First-principles data

L12 TiIr3 by DFT-r2SCAN => E_form -0.8 eV/atom
ordered Al0.5In0.5O (space group I4mm) by HISS => calculated bandgap energy 3.8 eV
Si3CGe2 (space group I-4m2) by DFT-r2SCAN (remark: doubtful: two programs disagree under PBEsol) => lowest Γ-point phonon frequency excluding acoustic modes (imaginary reported as negative) 100.7 1/cm
Ta2WAl (space group P4/mmm) by DFT-HSE06 => calculated bandgap energy 0.0 eV
ZrPdSi (space group P-6m2) by vdW-DF3-opt1 => E_form -0.9 eV/atom
LuBiO2I2 (space group P4mm) by rVV10 => bulk modulus K 38 GPa
MoRhAl (space group I4mm) by DFT-r2SCAN => room-temperature resistivity 33 micro-ohm cm
ordered Ca2SiSe3.5S0.5 (space group Pm), +1.6% biaxial strain in the (100) plane by vdW-DF => energy relative to the unstrained structure 2.455 meV atom⁻¹, average in-plane stress (σxx + σyy)/2 (tensile > 0) 0.888 GPa
Ca3Pt4Zn (space group I4/mmm) by DFT-PBEsol (remark: without LO-TO splitting) => highest phonon wavenumber at q = 0 (without LO–TO splitting) 272 1/cm
Sr2Zn (space group I4/mcm) by DFT (LDA) (remark: doubtful: it includes the strain energy of another functional's geometry) => E_form 0.0 eV/atom
LaScNi4In2 (space group P-6m2), on the lattice of LaYNi4In2 by DFT-HSE06 => D(E) averaged from about 0.2 eV below to about 0.2 eV above EF 0.472 states/eV per atom
TaMoZnPt (space group Pmmm) by DFT-PBEsol => D(E) averaged from about 0.2 eV below to about 0.2 eV above EF 0.751 states/eV per atom, average Fermi velocity 3.938 10⁵ m/s, Hill-averaged shear modulus GH 74.61 GPa, polycrystalline Young's modulus (Hill) 201.8 GPa, isotropically averaged Drude plasma energy 5.264 eV, direction-averaged ρλ 8.800 10⁻¹⁶ Ω m²
ordered In0.5Ga0.5P0.25Sb0.75 (space group Cm) by DFT-r2SCAN => volume 29 Å3/atom
ordered Sr0.5Ca0.5Rh2Sn2 (space group Cmmm), +1.5% uniaxial strain along [001] by DFT-PBEsol => volume 22 Å3/atom
ZrIrPtAu (space group Pmmm) by DFT-PBEsol => volume 16 Å3/atom
Fr2ZnF4 (space group I4/mmm) by SCAN+rVV10 => volume 19 Å3/atom